First-principles data

Formula  Space group  Functional  Result
Ta2NbMo3  P4/mmm  PBEsol  volume 16.3 Å³ per atom
VIr2Rh  P4/mmm  PBEsol  density of states within about 0.2 eV of the Fermi level 0.538 states/eV per atom; mean Fermi velocity 4.881 10⁵ m/s; shear modulus (Hill average) 217.7 GPa; Young's modulus (Hill average) 536.3 GPa; elastic constant C11 556.2 GPa; elastic constant C12 217.3 GPa